Computed values

With PBEsol+DMFT, we obtain for Mn2CoAl2B2 [Cmmm] a largest long-lived d-shell local moment in the paramagnetic state of 0.428 μ_B, a largest instantaneous d-shell moment m_inst of 1.872 μ_B and a mass enhancement m*/m of 1.620. Calculations on a neutral gallium-site vacancy in rhombohedral Co3GaSc2 [R-3m] (24-atom cell) with PBEsol+DMFT yield a largest long-lived d-shell local moment in the paramagnetic state of 0.487 μ_B and a largest instantaneous d-shell moment m_inst of 1.500 μ_B. With PBEsol+DMFT, we obtain for orthorhombic FeGe4La2 [Amm2] a largest long-lived d-shell local moment in the paramagnetic state of 0.966 μ_B, a largest instantaneous d-shell moment m_inst of 1.908 μ_B and a mass enhancement m*/m of 1.675. Calculations on a (0001) film of Fe (about 8 Å thick, with In for the outermost Fe) with PBEsol+DMFT yield a largest long-lived d-shell local moment in the paramagnetic state of 0.755 μ_B, a largest instantaneous d-shell moment m_inst of 1.929 μ_B and a mass enhancement m*/m of 1.892. Calculations on a (100) film of Mn2AlSi (about 8 Å thick (on the ordered crystal's own axes), with Zn for the outermost Al) with PBEsol+DMFT yield a largest long-lived d-shell local moment in the paramagnetic state of 2.707 μ_B and a largest instantaneous d-shell moment m_inst of 3.041 μ_B. With PBEsol+DMFT, we obtain for a mercury-on-aluminum substitution in CsCl-type AlFe (25% Hg) a largest long-lived d-shell local moment in the paramagnetic state of 1.170 μ_B and a largest instantaneous d-shell moment m_inst of 2.016 μ_B. With PBEsol+DMFT, we obtain for the (110) surface of ScPtPdIn [F-43m] (4.6 Å film) a largest long-lived d-shell local moment in the paramagnetic state of 0.000 μ_B, a largest instantaneous d-shell moment m_inst of 0.693 μ_B and a mass enhancement m*/m of 1.004. With PBEsol+DMFT, we obtain for the (001) surface of BaCrS2 [P4/nmm] (9.0 Å film) a largest long-lived d-shell local moment in the paramagnetic state of 3.794 μ_B and a largest instantaneous d-shell moment m_inst of 3.940 μ_B. With PBEsol+DMFT, we obtain for the tetragonal Al4Cr3 (100) surface [I4/mmm] (4.5 Å film) a largest long-lived d-shell local moment in the paramagnetic state of 4.249 μ_B and a largest instantaneous d-shell moment m_inst of 4.347 μ_B. Calculations on a cadmium-on-silicon substitution in C40 Si2Ti [P6222] (16.7% Cd) with PBEsol+DMFT yield a largest long-lived d-shell local moment in the paramagnetic state of 0.159 μ_B and a largest instantaneous d-shell moment m_inst of 1.671 μ_B. Calculations on the orthorhombic Fe2HfSi2 (010) surface [Pbcm] (3.5 Å film) with PBEsol+DMFT yield a largest long-lived d-shell local moment in the paramagnetic state of 1.016 μ_B, a largest instantaneous d-shell moment m_inst of 2.011 μ_B and a mass enhancement m*/m of 2.136. Calculations on a 2D form of rhombohedral Mn2SSe2 [R-3m] (1 layer) with PBEsol+DMFT yield a largest long-lived d-shell local moment in the paramagnetic state of 3.840 μ_B and a largest instantaneous d-shell moment m_inst of 3.977 μ_B. Calculations on a (110) film of ZrTiCu (about 9 Å thick) with PBEsol+DMFT yield a largest long-lived d-shell local moment in the paramagnetic state of 0.523 μ_B, a largest instantaneous d-shell moment m_inst of 1.750 μ_B and a mass enhancement m*/m of 1.189. With PBEsol+DMFT, we obtain for the alpha-MnO2 (110) surface (6.9 Å film) (remark: not the ground state) a largest long-lived d-shell local moment in the paramagnetic state of 2.909 μ_B and a largest instantaneous d-shell moment m_inst of 3.111 μ_B. Calculations on the tetragonal MnN (110) surface [I4/m] (10.5 Å film) with PBEsol+DMFT yield a largest long-lived d-shell local moment in the paramagnetic state of 1.050 μ_B, a largest instantaneous d-shell moment m_inst of 2.270 μ_B and a mass enhancement m*/m of 1.934. With PBEsol+DMFT, we obtain for Sc substituting for V in TaWV2Se8 [Imm2] (1 in 4) a largest long-lived d-shell local moment in the paramagnetic state of 0.616 μ_B and a largest instantaneous d-shell moment m_inst of 1.868 μ_B. With PBEsol+DMFT, we obtain for AlB2-type B2Ti a largest long-lived d-shell local moment in the paramagnetic state of 0.023 μ_B and a largest instantaneous d-shell moment m_inst of 1.551 μ_B. With PBEsol+DMFT, we obtain for a (101)-cut slab of CoIn2 (about 8 Å thick) a largest long-lived d-shell local moment in the paramagnetic state of 0.375 μ_B, a largest instantaneous d-shell moment m_inst of 1.448 μ_B and a mass enhancement m*/m of 1.506. Calculations on the hexagonal AsMo (11-20) surface [P-6m2] (5.0 Å film) with PBEsol+DMFT yield a largest long-lived d-shell local moment in the paramagnetic state of 0.136 μ_B, a largest instantaneous d-shell moment m_inst of 1.775 μ_B and a mass enhancement m*/m of 1.127. Calculations on a calcium-on-strontium substitution in rhombohedral AuFeO6Sr2 [R-3] (1 in 6) with PBEsol+DMFT (remark: not the ground state) yield a largest long-lived d-shell local moment in the paramagnetic state of 4.416 μ_B and a largest instantaneous d-shell moment m_inst of 4.484 μ_B. With PBEsol+DMFT, we obtain for a lanthanum-on-vanadium substitution in 1T-Se2V [P-3m1] (1 in 9) a largest long-lived d-shell local moment in the paramagnetic state of 1.065 μ_B and a largest instantaneous d-shell moment m_inst of 2.107 μ_B. With PBEsol+DMFT, we obtain for trigonal ordered Zr0.25Ti0.75Zn2 [P3m1] a largest long-lived d-shell local moment in the paramagnetic state of 0.997 μ_B and a largest instantaneous d-shell moment m_inst of 1.929 μ_B. With PBEsol+DMFT, we obtain for a neutral Co vacancy in MnIr2Co [P4/mmm] (32-atom cell) a largest long-lived d-shell local moment in the paramagnetic state of 2.956 μ_B and a largest instantaneous d-shell moment m_inst of 3.303 μ_B. Calculations on the (11-20) surface of Ti2CSb [R-3m] (4.8 Å film) with PBEsol+DMFT yield a largest long-lived d-shell local moment in the paramagnetic state of 0.252 μ_B, a largest instantaneous d-shell moment m_inst of 1.604 μ_B and a mass enhancement m*/m of 1.216.